Calculated properties

formula & symmetry & functional & remark & result & observed \\
\hline
MnFe$_3$ & #194 & DFT (PBE) & - & largest atomic moment 2.04 μB; magnetisation 0.16 T; size of the spin polarisation at Fermi level 34 % & - \\
VO(OH)$_2$ & #15 & r2SCAN+rVV10 & - & largest atomic moment 0.71 μB; magnetisation 0.00 T; lead of parallel spins over the best other order -2 meV per magnetic atom & - \\
YCo$_6$ & #58 & r2SCAN meta-GGA & - & largest atomic moment 1.97 μB; magnetisation 1.25 T; size of the spin polarisation at Fermi level 31 %; lead of parallel spins over the best other order 145 meV per magnetic atom & - \\
GdYF$_6$ & #26 & r2SCAN meta-GGA & the magnetic order is undecided & largest atomic moment 6.89 μB; magnetisation 0.83 T; lead of parallel spins over the best other order 0.0 meV per magnetic atom & - \\
MnPdTe & F-43m & r2SCAN meta-GGA & - & largest atomic moment 4.36 μB; magnetisation 0.00 T; size of the spin polarisation at Fermi level 0.0 %; lead of parallel spins over the best other order -15 meV per magnetic atom & - \\
zincblende MnSb & - & r2SCAN meta-GGA & - & largest atomic moment 4.12 μB; magnetisation 0.78 T; size of the spin polarisation at Fermi level 100 %; lead of parallel spins over the best other order 208.9 meV per magnetic atom & MnSb (P63/mmc): ordered moment = 3.3 μB (powder, for Mn, 293 K, form factor extrapolated to H = 0, neutron diffraction); MnSb (hexagonal, P63/mmc): saturation magnetisation = 0.892 T \\
Li2O3(O2) & Pmn21 & r2SCAN meta-GGA & the magnetic order is undecided & largest atomic moment 0.46 μB; magnetisation 0.00 T; size of the spin polarisation at Fermi level 0.0 %; lead of parallel spins over the best other order 0.0 meV per magnetic atom & - \\
Cs$_2$NbVBr$_6$ & #164 & r2SCAN+U & - & largest atomic moment 2.63 μB; magnetisation 0.21 T & - \\
LiCoSeCl & I212121 & r2SCAN meta-GGA & - & largest atomic moment 2.36 μB; magnetisation 0.00 T; lead of parallel spins over the best other order -48.8 meV per magnetic atom & - \\
Y$_3$Al$_3$Cr$_2$O$_{12}$ & #230 & r2SCAN+U & the magnetic order is undecided & largest atomic moment 2.47 μB; magnetisation 0.31 T & - \\
LiEu$_2$Si$_3$ & #12 & r2SCAN meta-GGA & - & largest atomic moment 6.78 μB; magnetisation 0.00 T; size of the spin polarisation at Fermi level 0.0 %; lead of parallel spins over the best other order -5 meV per magnetic atom & - \\
NiF4 & Cmce & r2SCAN meta-GGA & the magnetic order is undecided & largest atomic moment 0.58 μB; magnetisation 0.00 T; size of the spin polarisation at Fermi level 0.0 %; lead of parallel spins over the best other order 0.0 meV per magnetic atom & - \\
LaCu$_2$O$_4$ & #15 & DFT (PBE) & - & largest atomic moment 0.37 μB; magnetisation 0.00 T; size of the spin polarisation at Fermi level 0.0 %; lead of parallel spins over the best other order -1 meV per magnetic atom & - \\
Fe$_2$ZnAl$_5$ & #58 & r2SCAN meta-GGA & - & largest atomic moment 1.59 μB; magnetisation 0.28 T; size of the spin polarisation at Fermi level 49 %; lead of parallel spins over the best other order 6 meV per magnetic atom & - \\
K$_3$NiF$_6$ & #12 & r2SCAN+U & - & largest atomic moment 2.22 μB; magnetisation 0.22 T & - \\
CdMnSe2 & P3m1 & r2SCAN meta-GGA & - & largest atomic moment 4.31 μB; magnetisation 0.00 T; lead of parallel spins over the best other order -61 meV per magnetic atom & - \\